Calculated properties

1. Rb4ZnFe2GeS8 in P2, No. 3: r2SCAN E_AFM − E_FM at the same geometry -608.8 meV per magnetic atom, change in E_AFM − E_FM per 1% volume expansion 7.73 meV per magnetic atom, relative volume difference between parallel and antiparallel spin alignments (parallel minus antiparallel) 3.02 %, local moment size ratio m_FM/m_AFM 1.08
2. NiTcF6 in Pn-3: r2SCAN+U E_AFM − E_FM at the same geometry -11.8 meV per magnetic atom, change in E_AFM − E_FM per 1% volume expansion 2.01 meV per magnetic atom, relative volume difference between parallel and antiparallel spin alignments (parallel minus antiparallel) 1.44 %, local moment size ratio m_FM/m_AFM 1.02, magnitude of the change in the energy difference between parallel and antiparallel spin configurations on 1% volume expansion 2.01 meV per magnetic atom, magnitude of ΔV/V needed to equalise the energies of the two magnetic phases 4.6 %
3. KCrO2 in R-3m, No. 166: r2SCAN+U E_AFM − E_FM at the same geometry -5.4 meV per magnetic atom, change in E_AFM − E_FM per 1% volume expansion 1.86 meV per magnetic atom, local moment size ratio m_FM/m_AFM 1.01, relative volume difference between parallel and antiparallel spin alignments (parallel minus antiparallel) 0.47 %, magnitude of the change in the energy difference between parallel and antiparallel spin configurations on 1% volume expansion 1.86 meV per magnetic atom, magnitude of ΔV/V needed to equalise the energies of the two magnetic phases 1.4 %
4. hexagonal BaCoO3: r2SCAN+U E_AFM − E_FM at the same geometry -0.2 meV per magnetic atom, change in E_AFM − E_FM per 1% volume expansion -0.01 meV per magnetic atom, local moment size ratio m_FM/m_AFM 1.00, relative volume difference between parallel and antiparallel spin alignments (parallel minus antiparallel) 0.00 %, magnitude of the change in the energy difference between parallel and antiparallel spin configurations on 1% volume expansion 0.01 meV per magnetic atom, magnitude of ΔV/V needed to equalise the energies of the two magnetic phases 16.2 %